DFT-PBEsol gives Ba2MnSe4 in Fmmm (-1% uniaxial strain along [100]) (remark: not the ground state) a net moment of 0.00 μB per atom.
When Hf0.5Ti0.5O2 (orthorhombic, Pbcn) is measured, the optical gap is 3.42 eV (nanostructure, nanocrystalline sputtered film, allowed indirect transition, optical transmission). DFT-PBEsol predicts that ordered Hf₀.₅Ti₀.₅O₂ in P4̄2₁m (+1% biaxial strain in the (001) plane) has a calculated band gap of 2.32 eV.
DFT-PBEsol predicts that MnRu₂PtNi₄ in P4/mmm (on the lattice of MnCo2PtNi4) has a bulk modulus of 331 GPa.
DFT-r2SCAN gives Ti₈SiC₃ in R3̄m (+2.4% biaxial strain in the (10-10) plane, other dimensions held) a density of states within about 0.4 eV of the Fermi level of 0.679 states/eV per atom, an energy relative to the unstrained cell of 12.09 meV/atom and a mean in-plane stress, positive in tension of 5.336 GPa.